First-principles data

Calculations on a Ga atom (bonded to 4 O; 3.56 Å from the defect) at an O vacancy (charge +2; the missing O was bonded to 2 Ga and 1 Zn; nearest metals Ga at 2.5 Å, Ga at 2.9 Å, Zn at 3.0 Å, Ga at 3.6 Å and In at 3.8 Å) in a-InGaZnO$_{4}$ at a low density of 4.75 g/cm³ with HSE06 on r2SCAN geometries (remark: such values missed their lab check; a learned potential made the glass; the sign means little, as η is near 1) yield a C_Q(⁷¹Ga) of -11.7 MHz.